{"formula": "tetragonal TlCs4SbCl12", "sg": "I41/amd, No. 141", "xc": "r2SCAN+rVV10", "bulk modulus [GPa]": 15}
{"formula": "orthorhombic GaNi5Y12", "sg": "Immm, No. 71", "xc": "r2SCAN", "interband ε2 (0.5 eV)": 56, "interband ε2 (0.75 eV)": 44, "interband ε2 (1 eV)": 39, "interband ε2 (1.25 eV)": 30, "interband ε2 (1.5 eV)": 26, "interband ε2 (2 eV)": 17}